InGa3Se2S2 (P3m1), +1% uniaxial strain along [11-20]
functional: PBE+D3(BJ)
cell parameter a: 3.749 Å
c lattice constant: 15.91 Å
mass density: 4.653 g/cc
mean NN distance: 2.464 Å
minimum distance from In to its nearest neighbors: 2.598 Å
maximum first-shell In–neighbour separation r<sub>max</sub>: 2.614 Å

MnCoAl2 (P4/mmm), -2.4% biaxial strain in the (110) plane
functional: DFT-PBEsol
cell parameter a: 4.077 Å
c lattice constant: 2.767 Å
mass density: 6.069 g/cc
mean NN distance: 2.463 Å
minimum distance from Al to its nearest neighbors: 2.463 Å
maximum first-shell Al–neighbour separation r<sub>max</sub>: 2.463 Å

ordered TiSi<sub>0.625</sub>Ge<sub>0.375</sub> (Pm, monoclinic), (001)-plane biaxial strain: -1%
functional: DFT-PBEsol
cell parameter a: 8.302 Å
lattice parameter b: 3.571 Å
c lattice constant: 8.761 Å
mass density: 5.254 g/cc
mean NN distance: 2.584 Å
minimum distance from Si to its nearest neighbors: 2.552 Å

PtPdNi<sub>2</sub>Si<sub>4</sub> (Pm, monoclinic), (001)-plane biaxial strain: -2%
functional: DFT-PBE
cell parameter a: 5.303 Å
lattice parameter b: 3.403 Å
c lattice constant: 6.002 Å
mass density: 8.143 g/cc
mean NN distance: 2.355 Å
minimum distance from Pd to its nearest neighbors: 2.342 Å

ordered AlSe<sub>0.5</sub>S<sub>0.5</sub> (P3m1, trigonal)
functional: r2SCAN+D3(BJ)
cell parameter a: 3.646 Å
c lattice constant: 32.28 Å
mass density: 2.949 g/cc
mean NN distance: 2.373 Å
minimum distance from Al to its nearest neighbors: 2.330 Å
maximum first-shell Al–neighbour separation r<sub>max</sub>: 2.578 Å

Sr2PdZnSi6 (Cm), at 20 GPa
functional: DFT-PBE
cell parameter a: 10.26 Å
lattice parameter b: 4.145 Å
c lattice constant: 8.213 Å
mass density: 5.340 g/cc
mean NN distance: 2.488 Å
minimum distance from Si to its nearest neighbors: 2.324 Å

V<sub>4</sub>Co<sub>11</sub>Si<sub>5</sub> (R-3m, rhombohedral)
functional: DFT-PBE
cell parameter a: 3.997 Å
c lattice constant: 48.94 Å

ordered Mg<sub>0.2</sub>Zn<sub>0.8</sub>O (R3m, rhombohedral)
functional: DFT-PBEsol
cell parameter a: 3.228 Å
c lattice constant: 39.39 Å
mass density: 5.127 g/cc
mean NN distance: 1.972 Å
minimum distance from Mg to its nearest neighbors: 1.963 Å
maximum first-shell Mg–neighbour separation r<sub>max</sub>: 1.976 Å

Hf4TiS2Se8 (P3m1)
functional: r2SCAN+D3(BJ)
cell parameter a: 3.690 Å
c lattice constant: 30.51 Å
mass density: 6.729 g/cc
mean NN distance: 2.619 Å

FeCoPtNi (Pmmm, orthorhombic), pressure: 3 GPa
functional: DFT-PBE
cell parameter a: 3.620 Å
lattice parameter b: 3.637 Å
c lattice constant: 3.725 Å
mass density: 12.48 g/cc
mean NN distance: 2.566 Å
minimum distance from Co to its nearest neighbors: 2.566 Å

trigonal selenium (P3<sub>2</sub>21, trigonal), under uniaxial strain of -0.75% in the [11-20] direction
functional: r2SCAN+D3(BJ)
remark: doubtful
cell parameter a: 4.320 Å
observed: unstrained Se (A8, P3121): a = 4.35, c = 4.96 Å

Eu2Cu9Co3As7 (P-6)
functional: PBE+U
cell parameter a: 9.706 Å
c lattice constant: 3.950 Å

CoNi<sub>2</sub>Cu (P4mm, tetragonal), (001)-plane biaxial strain: -3%
functional: DFT-PBE
cell parameter a: 2.418 Å
c lattice constant: 7.424 Å
mass density: 9.174 g/cc
mean NN distance: 2.418 Å
minimum distance from Co to its nearest neighbors: 2.418 Å
maximum first-shell Co–neighbour separation r<sub>max</sub>: 2.579 Å

ordered CdS<sub>0.25</sub>Se<sub>0.25</sub>Te<sub>0.5</sub> (Pm, monoclinic), (001)-plane biaxial strain: -1.5%
functional: DFT-PBEsol
cell parameter a: 7.092 Å
lattice parameter b: 4.334 Å
c lattice constant: 7.735 Å
mass density: 5.699 g/cc
mean NN distance: 2.613 Å
minimum distance from Te to its nearest neighbors: 2.748 Å

Al2CO (P-6m2)
functional: DFT-PBE
cell parameter a: 3.474 Å
c lattice constant: 4.092 Å
mass density: 3.184 g/cc
mean NN distance: 2.006 Å
observed: Al2CO (wurtzite, P63mc): density = 3.09 g/cm³ (X-ray density)

PbCd2SSe2 (P-3m1)
functional: DFT-PBE
cell parameter a: 4.105 Å
c lattice constant: 10.10 Å
mass density: 7.005 g/cc
mean NN distance: 2.870 Å
minimum distance from S to its nearest neighbors: 2.814 Å
maximum first-shell S–neighbour separation r<sub>max</sub>: 2.814 Å